First-principles data

crystal & case & theory & shortest bond from adsorbate N to surface W [Å] \\
\hline
atomic N on bare WC(0001) terminated by W & areal density of adsorbates: 1.14 nm⁻² & r²SCAN+rVV10 & 2.00 \\